Task: estimate the DFT (PBEsol) result for BaLaCuS2Te [Cmcm].
Answer: CBM effective mass 0.75 m_0